DFT results

ferroelectric Pca2_1 Hf₀.₅Zr₀.₅O₂(001) film sandwiched between W(110) electrodes under short-circuit conditions, 8 cation planes thick, ordered alloy, at +1% biaxial strain, bcc W strained to fit the film, abrupt single-domain model, polarization counted from cubic fluorite, at the interface that the polarization points away from by r2SCAN+rVV10 (remark: not checked against measurements) → areal density of contacts between oxygen in the film and tungsten in the electrode 18.6 per nm², length of the shortest contact between oxygen in the film and tungsten in the electrode 2.06 Å, average length of interfacial contacts between O atoms of the film and W atoms of the electrode 2.17 Å, areal density of contacts between hafnium in the film and tungsten in the electrode 14.8 per nm², length of the shortest contact between hafnium in the film and tungsten in the electrode 2.94 Å, average length of interfacial contacts between Hf atoms of the film and W atoms of the electrode 3.52 Å
shorted MIM capacitor with a monoclinic (P21/c) ZrO₂(001) dielectric and W(110) electrodes, 8 cation planes thick, clamped to the polar phase's lattice, twofold axis a along the polar phase's long axis, bcc W strained to fit the film, abrupt single-domain model, at the wider of its two interfaces by r2SCAN+rVV10 (remark: not checked against measurements; the film reconstructed here) → areal density of contacts between oxygen in the film and tungsten in the electrode 15.0 per nm², length of the shortest contact between oxygen in the film and tungsten in the electrode 2.02 Å, average length of interfacial contacts between O atoms of the film and W atoms of the electrode 2.19 Å, areal density of contacts between zirconium in the film and tungsten in the electrode 32.5 per nm², length of the shortest contact between zirconium in the film and tungsten in the electrode 2.74 Å, average length of interfacial contacts between Zr atoms of the film and W atoms of the electrode 3.39 Å
ferroelectric Pca2_1 HfO₂(001) film sandwiched between W-terminated WN(0001) electrodes under short-circuit conditions, 8 cation planes thick, NiAs-type WN strained to fit the film, abrupt single-domain model, polarization counted from cubic fluorite, at the interface that the polarization points away from by r2SCAN+rVV10 (remark: not checked against measurements; the electrode is strained by up to 6.7%) → areal density of contacts between oxygen in the film and tungsten in the electrode 22.9 per nm², length of the shortest contact between oxygen in the film and tungsten in the electrode 2.09 Å, average length of interfacial contacts between O atoms of the film and W atoms of the electrode 2.20 Å, areal density of contacts between hafnium in the film and tungsten in the electrode 26.7 per nm², length of the shortest contact between hafnium in the film and tungsten in the electrode 2.92 Å, average length of interfacial contacts between Hf atoms of the film and W atoms of the electrode 3.36 Å
ferroelectric Pca2_1 HfO₂(001) film sandwiched between W(110) electrodes under short-circuit conditions, 4 cation planes thick, bcc W strained to fit the film, abrupt single-domain model, polarization counted from cubic fluorite, at the interface that the polarization points toward by r2SCAN+rVV10 (remark: not checked against measurements) → areal density of contacts between oxygen in the film and tungsten in the electrode 8.9 per nm², length of the shortest contact between oxygen in the film and tungsten in the electrode 2.02 Å, average length of interfacial contacts between O atoms of the film and W atoms of the electrode 2.11 Å, areal density of contacts between hafnium in the film and tungsten in the electrode 30.6 per nm², length of the shortest contact between hafnium in the film and tungsten in the electrode 2.81 Å, average length of interfacial contacts between Hf atoms of the film and W atoms of the electrode 3.26 Å